Calculated properties

compound & symmetry & system & functional & remark & result & experiment \\
\hline
half-Heusler lithium zinc phosphide & - & -1.5% strain along the [001] axis, no transverse cell relaxation & rev-vdW-DF2 & - & ΔE vs. the undeformed cell 1.402 meV atom⁻¹; uniaxial stress σ (positive in tension) -1.919 GPa & - \\
fcc silver & - & - & LDA & - & DOS within ~0.2 eV of E_F 0.251 states/eV per atom; ⟨v_F⟩ 14.75 10⁵ m/s; direction-averaged ω_p 9.451 eV; ρ × λ (directional average) 8.230 10⁻¹⁶ Ω m² & plasma energy 8.88 eV (Drude fit to reflectance) \\
trigonal AuCuSn2 & P-3m1 & - & MACE-MPA-0 (machine-learned potential) & - & arithmetic mean of the Voigt and Reuss shear moduli 20.98 GPa; isotropic Young's modulus in the Voigt–Reuss–Hill (VRH) scheme 57.46 GPa; elastic stiffness c11 94.42 GPa; elastic stiffness c12 66.85 GPa; elastic stiffness c13 52.49 GPa; elastic stiffness c33 129.5 GPa & - \\
tetragonal WMo3 & P4/mmm & - & PBEsol & - & c-axis resistivity scaling figure of merit (ρ_0λ) 7.038 10⁻¹⁶ Ω m² & - \\
cubic W3Ni & Pm-3m & - & SCAN & doubtful & ⟨v_F⟩ 5.213 10⁵ m/s & - \\
antifluorite sodium telluride & - & - & PBEsol & - & hole effective mass m_h* harmonically averaged over directions 0.622 mₑ & - \\
Ta2AsP & Pc & - & PBEsol & - & volume per atom 16 Å³/atom & - \\
cubic calcium chloride (CaCl2) & Fm-3m & - & HSE06@PBE & - & calculated E_g 6.4 eV & CaCl2 (Pnnm): band gap 10.5 eV (single crystal, XPS and quantum yield) \\